Simulation summary

| Crystal | Space group | Case | Method | Remark | Result |
|---|---|---|---|---|---|
| asymmetric 52.2° grain boundary (3 -4 0)/(2 -11 10) (Σ75) in bcc W | - | - | LAK + Landauer transport | the same calculation in r2SCAN missed its lab check | resistance-area product 2.00 fΩ m²; average electron reflection coefficient, incident from the (3 -4 0) grain 58.8 %; average electron reflection coefficient, incident from the (2 -11 10) grain 58.6 %; ballistic Landauer conductance per unit area 0.2929 ×10¹⁵ S/m² |
| RuAl intermetallic | Pm-3m | vanadium at the Al position | PBEsol + defect scattering theory | not checked against measurements | dρ_0/dc (c → 0) 3.84 μΩ cm per at.% |
| θ-Al2O3 | C2/m | vacancy of Al next to interstitial H, in its lowest form at each charge | DFT-HSE06 | not checked against measurements | relaxation volume of the defect with charge 0 -0.5 Å³ |
| reaction AlH(hfac)* → Al(hfac)* + H* on Rh(111) | - | hfac: hexafluoroacetylacetonate | harmonic transition-state theory on RPBE//rev-vdW-DF2 | - | log10(k_1/s⁻¹), forward step, T = 200 °C 12.5; log10(k_1/s⁻¹), forward step, T = 300 °C 12.7; log10(k_1/s⁻¹), forward step, T = 400 °C 12.8; log10 of the site-normalized backward rate constant in s⁻¹ at unit coverages, 300 °C 13.1 |
| C | Fd-3m | interstitial Zn, charge +2, no free-carrier scattering, 1e20 defects/cm³ | HSE06 (partly with r2SCAN force constants) + T-matrix and Boltzmann transport | the same calculation in r2SCAN missed its lab check on dopants that give free carriers; may not be converged in the phonon mesh; from a small supercell, whose images affect the defect strongly | κ_L (300 K, massless defect, IFC perturbation only) 478 W m-1 K-1 |
| gas-phase ion-pair formation e⁻ + C6H5Br → Ph⁺ + Br⁻ + e⁻ | - | parent molecule: bromobenzene | r2SCAN-D4//ωB97X-D3(BJ) | not checked against measurements | thermochemical onset at 0 K 8.29 eV |
| missing oxygen atom in an amorphous InGaZnO₄ network quenched at 270 K/ps | - | mean over samples | HISS + transition-state theory with r2SCAN prefactors | a learned potential made the glass; not checked against measurements | log10 D (cm²/s) at 100 °C, q = +2 -22.3; log10 D (cm²/s) at 200 °C, q = +2 -17.8; log10 D (cm²/s) at 300 °C, q = +2 -14.9; log10 D (cm²/s) at 400 °C, q = +2 -12.8 |
| crystalline SiO₂ in the α-cristobalite form, (101) face, with 4.9 F atoms/nm² | - | ligand transfer F* + HCl → Cl* + HF, which hands Cl to a top Si atom (originally bonded to 3 O and 1 F), 1.63 nm² cell | r2SCAN+rVV10 | - | zero-point correction to the activation barrier from the adsorbed state -0.03 eV; ZPE correction to the transition-state energy (vs. separated reactants) 0.00 eV; zero-point energy correction to the pre-reaction adsorption energy 0.03 eV; ZPE correction to the reaction energy (separated reactants → separated products) 0.03 eV |
| porous methylated silica glass (SiCOH) containing two CH3 groups per three Si (modeled by Si₂₇C₁₈O₄₅H₅₄) | - | reaction Si-CH3 + HF → Si-F + CH4 of one molecule with one Si-CH3 bond, at one 1.83 Å bond picked as typical, with the attacked Si bonded to 3 O and 1 C, and the leaving C to 3 H and 1 Si at angles of 110°, 110° and 112° to the bond, with the molecule beside it, before it reacts | r2SCAN+rVV10 | the glass is a bond-switching model | atoms-in-molecules (AIM) charge on the Si undergoing attack 3.15 e; Bader charge on the leaving C atom -0.77 e; Bader charge on the F atom of the molecule -0.79 e; q_Bader(transferred H) 0.75 e |
| Mn-for-Hf substitution in a freestanding 1T-phase HfSe₂ monolayer | - | - | dielectric-dependent range-separated hybrid r2SCAN | - | stable charge state at midgap Fermi level -1 e; highest stable charge state 0.00 e; most negative thermodynamically stable charge -2 e |
| CH₃CH(CH₃)CH₃(a) → CH₃CH(CH₂)CH₃(a) + H(a) on Al₃Sc(111)-Al/Sc | - | - | r2SCAN+rVV10//rev-vdW-DF2 | the same calculation in rev-vdW-DF2 missed its lab check | energy barrier for the surface reaction from the adsorbed initial state 1.36 eV; apparent activation energy relative to the gas-phase reactant 0.93 eV |
| gas-phase ion-pair formation e⁻ + SnCl(OEt) → Sn(OEt)⁺ + Cl⁻ + e⁻ | - | - | CCSD(T)//ωB97X-D3(BJ) | not checked against measurements | thermochemical onset at 0 K 6.99 eV |
| elementary step *Zn(C₂H₅)₂ + *MoF₆ → *Zn(C₂H₅)₂F + *MoF₅ on the Mo(110) surface | - | - | rev-vdW-DF2 | this method puts whole depositions too far uphill; an adsorbed state has a lower form, perhaps behind a barrier; a bond is so stretched that an adsorbate may be little more than its pieces | ΔE_r (each adsorbed species calculated separately) -1.67 eV |
| gaseous NbOBr2 | - | name: dibromooxoniobium | B2GP-PLYP-D3(BJ)//ωB97X-D3(BJ) | not checked against measurements | vertical ionisation energy (VIE) 8.65 eV; adiabatic ionisation energy 8.31 eV; vertical electron affinity 1.86 eV; adiabatic electron affinity (EA_a) 2.15 eV; E(neutral) − E(anion) at the anion's equilibrium geometry 2.34 eV |
| diamond cubic Si | Fd-3m | interstitial Mn, in its lowest form at each charge | DD-r2SCAN | - | lowest eigenvalue of the elastic dipole tensor in charge state 0 (positive for lattice expansion) 1.0 eV; second-largest principal component of the elastic dipole tensor for charge state 0 (positive if the defect expands the lattice) 1.0 eV; maximum eigenvalue of the elastic dipole tensor P_ij for q = 0 (positive = expansive) 3.1 eV |
| interstitially incorporated Sb in amorphous Si₂N₂O | - | charge 0, mean over cells | DFT-r2SCAN | not checked against measurements; a learned potential made the glass; the guest binds to a flaw of the glass in some cells | activation barrier for moving 10 Å from the ground-state site 3.94 eV |
| the Σ5 (001) twist grain boundary in rock-salt TaC | - | - | DFT-r2SCAN | - | shortest C–C interatomic distance 3.02 Å; d_min(C-Ta) 2.10 Å; shortest Ta–Ta interatomic distance 3.03 Å |
| SiH₂I on Si-terminated CoSi₂(111) with 16.1 preadsorbed Si atoms per nm² | - | 1.12 nm² cell | optB88-vdW//rev-vdW-DF2 | the same calculation in rev-vdW-DF2 missed its lab check on clean surfaces | formation energy relative to SiH₄(g), HI(g) and H₂(g) -1.57 eV; coverage-induced change in adsorption energy from the clean surface (positive if weaker) 0.20 eV |
| amorphous In-Ga-Zn oxide (In:Ga:Zn = 5:1:3) | - | O atom (bonded to 2 In and 1 Ga; 3.92 Å from the defect) at interstitial H (charge +1; as a hydroxyl; nearest metals Zn at 2.2 Å, Ga at 2.4 Å, In at 2.5 Å, In at 2.8 Å and In at 2.9 Å) | LAK on r2SCAN geometries | such values missed their lab check; a learned potential made the glass; the sign means little, as η is near 1 | electric quadrupole coupling constant C_Q of the O-17 nucleus 3.36 MHz |
| MoSi2 | I4/mmm | free-standing 2.96 nm thick (101) film, 30 atomic layers, both faces Si-terminated and cut 0.99 Å above the next Mo layer | RPBE on rescaled r2SCAN geometries | - | density of states at the Fermi level 0.243 states/(eV atom) |
| Si0.5Ge0.5(100)-(2×1), with one Cl on each dimer atom | - | GeH4 adsorbed, 1.22 nm² cell, gas at 10 Pa | transition-state theory on ωB97M-V//r2SCAN+rVV10 | not checked against measurements; one random arrangement of the alloy | log10 of the equilibrium fractional coverage by the intact molecule at 250 °C, ignoring reactions -8.4 |
| binding of C₂H₄O₂ to [Sb(OH)₃] in water to give [Sb(C₂H₃O₂)(OH)₂(H₂O)] | - | ligand, in any protonation state: acetate | PBE0-D3(BJ)/SMD//B3LYP-D4 with no outer waters | not checked against measurements, and ωB97M-V/SMD's mean absolute error on binding constants is 8.1 log units | common logarithm of the reaction equilibrium constant at 25 °C -1.8 |
| Bi-doped InP (F-43m, 6.25% of P sites substituted, 1.2×10²¹ cm⁻³) | - | periodic array of neutral dopants, at the undoped r2SCAN+rVV10 lattice, no spin-orbit coupling | DFT-r2SCAN | the same calculation in HSE06 missed its lab check | computed bandgap shift upon doping, measured between the host-like band edges -0.165 eV |
| bare TiN(100) | - | reaction AlMe2(OiPr) → C5H12AlO* + H* (by C-H scission, with the H going to the surface's N; AlMe2(OiPr) = isopropoxodimethylaluminium), 1.16 nm² cell | r2SCAN+rVV10 | - | newly formed H-N bond length in the product 1.03 Å |
| amorphous multicomponent oxide with In, Ga and Zn cations in a mole ratio of 1:3:6 | - | O atom (bonded to 3 Ga; 3.51 Å from the defect) at interstitial H (charge -1; as a hydroxyl; nearest metals Zn at 2.4 Å, Zn at 2.5 Å, Zn at 2.6 Å, Ga at 2.6 Å and Zn at 3.0 Å) | DFT-r2SCAN | such values missed their lab check; a learned potential made the glass; metals trap two of the electrons, and in HSE06 such forms are almost never as stable as charge +1; includes a lasting rearrangement of the glass | electric quadrupole coupling constant C_Q of the O-17 nucleus 5.97 MHz; EFG asymmetry parameter η 0.38 |
| the reaction SiCl2N(CH3)2* → SiClN(CH3)2* + Cl* on Si-terminated NiSi2(111) | - | - | rev-vdW-DF2 | this method missed its lab check | energy barrier for the surface reaction from the adsorbed initial state 0.54 eV |
| rupture of the silicon–oxygen bond of the low-k organosilicate model compound Si(OSiH₃)(CH₃)₂-OSiH₃ by H₃PO₄ in an aqueous medium | - | 3 further explicit waters, etchant at 1 mol/L, direct path with no adduct | r2SCAN-D4/SMD//B3LYP-D4 | this method missed its lab check; the change with temperature is unreliable | log10 of the Eyring rate constant per bond (s⁻¹) at 80 °C and 1 M etchant -2.4; log10 of the Eyring rate constant per bond (s⁻¹) at 160 °C and 1 M etchant -1.6 |
| hexagonal CdS | - | W at an interstitial site | DD-RSH-CAM | - | W–S nearest-neighbour bond length for charge +3 2.56 Å; W–S nearest-neighbour bond length for charge +1 2.33 Å |
| CH₃F* on mixed Ru/Si-terminated RuSi(110) (CsCl structure) | - | - | detailed balance with unit sticking on optB88-vdW//rev-vdW-DF2 | the same calculation in rev-vdW-DF2 missed its lab check on binding energies | log10 of the desorption rate constant in s⁻¹ at 200 °C 12.0; log10 of the desorption rate constant in s⁻¹ at 300 °C 12.3; log10 of the desorption rate constant in s⁻¹ at 400 °C 12.4 |
| an isolated pair of neutral Cl and Tc atoms | - | lowest electronic state found, spin-unrestricted | scalar-relativistic Hartree-Fock | unlike r2SCAN's | 2M_S at R = 0.6 Å 2; 2M_S at R = 0.7 Å 2; 2M_S at R = 1.2 Å 4; 2M_S at R = 1.8 Å 6; 2M_S at R = 2 Å 6 |
| niobium nitride (NbN) | P-6m2 | Si diffusion via vacancies, on Nb's site, paired with a vacancy of Nb | optB86b-vdW on r2SCAN geometries | not checked against measurements; activation energies built on it missed their lab check | activation energy for migration within the (001) plane 3.33 eV; upper bound on the barrier to 3D long-range migration, E_m 3.87 eV; peak energy of the highest impurity–vacancy exchange step, measured from the most strongly bound impurity–vacancy pair 3.33 eV |
| TiN(001)/a-Al₂O₃/TiN(001) stack with 5.2 extra O atoms per nm² | - | O atom (bonded to 1 Ti at 1.80 Å and 2 Al at 1.88 to 1.96 Å; 1.9 Å into the amorphous Al2O3 from the electrode's outer plane) in a stack | PBEsol ΔSCF on r2SCAN geometries | atoms' shifts narrowly missed their lab check; one small model of the interface; the stack has a lower, rebuilt form; the oxide's binding energies are probably too high | binding energy of the oxygen 1s core level from the Fermi energy, calibrated using one experimental line 530.08 eV |